Formula  Symmetry  Case  Theory  Result
W₃Ge₂Si₄  C2/m  -  PBEsol  N(E) within ~0.4 eV of E_F 0.173 states/eV per atom
Ba₂TiNbO₆  P4/mmm  -  PBE  N(E) within ~0.4 eV of E_F 0.217 states/eV per atom
Co3Ni2Si10  R-3m  -  PBEsol  N(E) within ~0.4 eV of E_F 0.234 states/eV per atom
Fe₇Co  Im3̄m  zinc-on-iron substitution (next to 8 Fe), dopant: Zn, 14.3%  LAK  N(E) within ~0.4 eV of E_F 0.321 states/eV per atom; electron spin polarization in an energy window around E_F -22.14 %; net magnetic moment of the simulation cell (spin only) 17.6 Bohr magnetons; largest single-site spin moment (m_max) 2.799 Bohr magnetons
LaZnPt₄  Cmmm  -  PBEsol  N(E) within ~0.4 eV of E_F 0.411 states/eV per atom
TiSn₃S₄Te₄  R3m  neutral sulfur vacancy (next to 3 Sn), supercell size: 24 atoms  PBEsol  N(E) within ~0.4 eV of E_F 0.494 states/eV per atom
rock salt ScS  -  -  r2SCAN  N(E) within ~0.4 eV of E_F 0.528 states/eV per atom
TaSnS2Se2  Pm  -  optB88-vdW  N(E) within ~0.4 eV of E_F 0.328 states/eV per atom